Computed values

Task: estimate the GW (G0W0@PBE) result for Sc2Ti2O7 in C2/m, No. 12 (ε_[100] = +1.5%, uniaxial).
Answer: calculated E_g^dir 5.934 eV

Q: What does PBE+D3 give for Sr2ZnP2 in Ibam, No. 72?
A: The calculated E_g^dir is 1.039 eV.